First-principles data

- rhombohedral Mn4GeS8 in R-3m, neutral vacancy on the S sublattice (3-fold site), 26-atom cell, from the pure elements: DFT-r2SCAN defect formation energy 0.92 eV
- trigonal AgAl in P3m1, Au-for-Ag substitution (site 3 of 3), 16.7% Au: r²SCAN+SOC density of states within about 0.4 eV of the Fermi level 0.313 states/eV per atom
- ZrMoS2Te2 in P3m1, In substituting for Mo, 1 in 4: r²SCAN+rVV10 lattice constant a 3.643 Å, lattice constant c 13.01 Å, mean distance from the doped site to its 6 nearest neighbours 2.812 Å, change in volume per atom 3.942 %
- Pt2AgZn2 in P4/mbm, (100) surface, 3.7 Å film: DFT-HSE06 calculated band gap 0.00 eV
- cubic EuPd3(111) slab in Pm-3m, 9.5 Å film: DFT-HSE06 calculated band gap 0.00 eV
- monoclinic ordered Mg0.5Zn0.5Se in Cm: MACE-MPA-0 (machine-learned potential) energy of formation -0.98 eV/atom
- TiMo4S8Se2, atomically thin sheet: MS-PBEl (remark: doubtful) ionization energy 5.75 eV
- trigonal ordered Ta2.5Nb1.5CN in P3m1, neutral vacancy on the Nb sublattice (site 2 of 3), 48-atom cell: r²SCAN-L density of states within about 0.4 eV of the Fermi level 0.407 states/eV per atom